Calculated properties

| Compound | Symmetry | Functional | Bulk modulus [GPa] | expt. |
|---|---|---|---|---|
| ordered InTe$_{0.5}$Se$_{0.5}$ | P6$_{3}$mc, no. 186 | PET-OMAD-S+D3(BJ) (machine-learned potential) | 32 | - |
| PdPtW$_{6}$ | P4/mmm, no. 123 | PET-OMat-S (machine-learned potential) | 256 | - |
| ordered TiS$_{1.5}$Se$_{0.5}$ | P3m1, no. 156 | PBE+D3(BJ) | 45 | - |
| GaIn$_{2}$BiO$_{6}$ | R3, no. 146 | GGA-PBE | 131 | - |
| Ag3CuPd2Sn2 | Amm2 | PET-OMat-S (machine-learned potential) | 101 | - |
| NiLa$_{2}$GeO$_{6}$ | P4/mmm, no. 123 | PET-OMat-S (machine-learned potential) | 167 | - |
| diamond (carbon) | - | GGA-PBE | 435 | bulk modulus = 443 GPa (diamond, 298 K) |
| NbTaTi$_{2}$Si$_{8}$ | Cm, no. 8 | PET-MAD-S 1.6 (machine-learned potential) | 142 | - |